Simulation summary

Formula; Space group; Case; Method; Remark; Result
beta-gallia; #12; Ca(Ga)–Zn(Ga) complex, charge -1, spin 1/2, on the Ga site with 4 O at a mean 1.84 Å and the Ga site with 6 O at a mean 2.00 Å, about C1 symmetry, nucleus: O with 1 Ga at 1.86 Å, 1 Zn at 1.97 Å and 1 Ca at 2.24 Å, with the most spin; r2SCAN on HSE06 geometries; in a test radical the isotropic part was over 25% off the all-electron value; "isotropic ¹⁷O hyperfine coupling a -96.7 MHz; axial ¹⁷O hyperfine coupling b (A∥ = a + 2b) -109 MHz"
Cu (copper); #225; cleavage through a sheet of interstitial H in the (100) plane, 3.92 H atoms/nm² (1 per 4 primitive surface cells), charge-neutral supercell, cleaved between atomic layers 1.79 Å apart, H on the relaxed cleavage surface; DFT (r2SCAN); -; work function (of the face with H) 4.56 eV
a shorted capacitor of wurtzite Al0.67Sc0.33N (0001) between Ti-ended TiN(111) electrodes; -; 8 cation planes thick, ordered alloy with zigzag chains of the rarer cation, rock-salt TiN strained to fit the film, single domain, with Ga in place of all the outermost cations at its top interface, polarized toward the top interface, planes counted from the interface that the polarization points away from; r2SCAN+rVV10; "not checked against measurements; the electrode is strained by up to 5.6%; an interface reacted"; "out-of-plane polar cation-anion offset in cation plane 7 0.50 Å; out-of-plane polar cation-anion offset in cation plane 8 -1.16 Å"
ordered Mg0.125Zn0.875Se; #216; Ir(Zn) defect, chemically ordered alloy, 4b site, 4 Se neighbors, mean bond length 2.47 Å; hybrid DFT (HSE06); -; "distance from the Ir atom to its nearest neighbour, Se (charge -1) 2.45 Å; displacement of the Ir atom from the lattice site (charge -1) 0.26 Å"
atomic O adsorbed on Ru/Si-terminated CsCl-type RuSi(110) precovered with 12.3 Si per nm²; -; simulation cell of 0.97 nm² in the surface plane; r2SCAN+rVV10//rev-vdW-DF2; the same calculation in rev-vdW-DF2 missed its lab check on clean surfaces; "formation energy (against H2O(g) and H2(g)) -2.04 eV; change in adsorption energy from the clean surface (positive if weaker) -1.73 eV"
monoclinic hafnium dioxide; #14; S(O)–Sn(Hf) complex, charge +2, on the O site with 3 Hf at 2.04 to 2.14 Å, atom: Sn with 6 O at 2.03 to 2.22 Å, part of the defect; HSE06 ΔSCF on r2SCAN geometries; such values missed their lab check, which had only other elements; core-level Sn 3d binding-energy shift (relative to Sn on Hf's site at charge 0) 0.68 eV
Pt substituted for one Ti atom 2.2 Å below the TiN(100) surface; -; -; rev-vdW-DF2; run without spin, though it may be magnetic; "height of Pt above the clean surface's top atoms -1.44 Å; displacement of Pt from the lattice site 0.76 Å; distance from Pt to the nearest N 2.02 Å; distance from Pt to the nearest Ti 2.54 Å; Bader charge of Pt 0.04 e; largest displacement of a host atom 0.58 Å"
bare cubic TaN(100), distorted; -; Cl atom (bonded to Si) of intact adsorbed SiCl4, coverage 0.65 per nm²; PBEsol ΔSCF on r2SCAN+rVV10 geometries; "its lab check passed, but had no case like this; the thin slab distorts; the surface is metastable, as it has a lower form; partly dissociated, with a bond stretched by over 18%; the slab is probably too thin, so it may be 0.4 eV off; at best metastable, as a reacted form is lower"; core-level Cl 2p3/2 binding energy (from the Fermi level, calibrated to one measured line) 199.66 eV